Within PBEsol on HSE06 geometries, a N–P defect pair (N_O–P_Si) in hafnon (hafnium silicate) (charge +1, spin 1/2, about Cs symmetry, nucleus: N with 1 P at 1.63 Å and 2 Hf at 2.24 to 2.32 Å, part of the defect and with the most spin) is found to have an isotropic ¹⁴N hfcc of 17.6 MHz, a ¹⁴N anisotropic hyperfine constant b (A∥ = a + 2b) of 33.6 MHz, a ¹⁴N quadrupole coupling constant e²qQ/h of 4.68 MHz and a Voronoi spin population of the atom of 0.729 electrons. The etch step (*Ge)(*Si)(*SiH)GeH + H2O(g) → (*Si)(*SiH)GeH(OH) + *GeH (H2O breaking the Ge-Ge back bond) on Si₀.₅Ge₀.₅(100)-(2×1):H (one H per dimer atom) (Ge bound before reaction to one H (1.54 Å), two Si (2.40 and 2.46 Å) and another Ge (2.44 Å), of which the 2.44 Å bond breaks, 1.22 nm² in-plane cell) was studied in transition-state theory on r²SCAN+rVV10 (remark: this method missed its lab check on barriers; one random arrangement of the alloy), where its log10 of the rate of passage through the TS in s⁻¹ per free site from the gas-phase reactant at 1 Torr and 25 °C equals -22.2, its log10 of the rate of passage through the TS in s⁻¹ per free site from the gas-phase reactant at 1 Torr and 250 °C equals -11.7, its log10 of the rate of passage through the TS in s⁻¹ per free site from the gas-phase reactant at 1 Torr and 600 °C equals -5.9, its log10 of the rate constant in s⁻¹ for reaction from the adsorbed state at 25 °C equals -16.6 and its log10 of the rate constant in s⁻¹ for reaction from the adsorbed state at 250 °C equals -4.7.